Computed values

rev-vdW-DF2 predicts that SiH3N(CH3)2 adsorbed on Mo(110) (remark: some starts fell apart, so it may be short-lived) has a d(N_ads–Mo_surf), shortest of 2.31 Å, a d(Si_ads–Mo_surf), shortest of 2.55 Å, a d(H_ads–Mo_surf), shortest of 1.82 Å, an internal C-N bond length of the adsorbate of 1.48 Å, an internal N-Si bond length of the adsorbate of 1.86 Å and a largest Si-H bond length inside the adsorbate of 1.72 Å.